Formula & Space group & Case & Method & Remark & Formation enthalpy [eV] \\
\hline
B20 NiSi & P213 & neutral H interstitial, 32-atom cell, Si-rich & DFT (PBE) & doubtful: it includes the strain energy of another functional's geometry & 1.57 \\
Mg3Zn5S4Se4 & Pm & neutral O interstitial, 32-atom cell, from the pure elements & DFT (PBEsol) & - & -0.87 \\
trigonal TaSi$_4$C$_5$ & P3m1 & neutral C antisite on the Si site (site 3 of 4), pure-element reservoirs, 40-atom supercell & SevenNet-l3i5 (machine-learned potential) & - & 4.41 \\
hexagonal WMoN$_2$ & P6$_3$/mmc & neutral Mo antisite on the W site, pure-element reservoirs, 32-atom supercell & SCAN & doubtful: it includes the strain energy of another functional's geometry & -0.69 \\